DFT results

[r2SCAN meta-GGA] Co9 Hf1 Ta2 (R3̄m): Hf-site Vzz = 17.7 ×10²¹ V/m², ηQ(Hf) = 0.00, Hf quadrupolar coupling constant CQ (absolute value) = 1444 MHz, Hf NQR frequency ν_NQR (highest line) = 310 MHz, Ta-site Vzz = 14.5 ×10²¹ V/m², ηQ(Ta) = 0.00
[r2SCAN meta-GGA] Fe1 Y3 (Cmcm): Fe-site Vzz = 1.49 ×10²¹ V/m², ηQ(Fe) = 0.05
[r2SCAN meta-GGA] WMo2 (Cmcm): W-site Vzz = 1.72 ×10²¹ V/m², ηQ(W) = 0.01
[r2SCAN meta-GGA] Ti2Ni3PdAl2 (P-4m2): Ti-site Vzz = -0.33 ×10²¹ V/m², ηQ(Ti) = 0.16, Ti quadrupolar coupling constant CQ (absolute value) = 1.99 MHz, Ti NQR frequency ν_NQR (highest line) = 0.424 MHz, Pd-site Vzz = 0.18 ×10²¹ V/m², ηQ(Pd) = 0.00